Computed values

Y3Pd3InAl2 (Amm2), (010) surface, ending in half a plane of YPdIn over Al by r2SCAN -> work function 3.7 eV
(10-11) LaRh3B2 surface (P6/mmm, no. 191), a half layer of Rh termination above B by r2SCAN -> work function 3.3 eV
(101) AgIn2AsSe2 surface (I-4m2, no. 119), In termination above As by r²SCAN+rVV10 -> work function 3.5 eV
ScMn2Ga5 (I4/mmm), (001) surface, ending in 2 Ga over Mn by r2SCAN -> work function 4.5 eV
(10-10) YPtP surface (P-6m2, no. 187), P termination above Pt by r2SCAN -> work function 5.7 eV
(100) Ca3YV4O12 surface (Pm, no. 6), 2 O termination above O by r2SCAN -> work function 3.8 eV
(111) AuBe surface (P2_13, no. 198), Au termination above Be by r2SCAN -> work function 4.6 eV
CuCr2S4 (Fd-3m), (100) surface, ending in Cr2S4 over Cu by r2SCAN -> work function 5.8 eV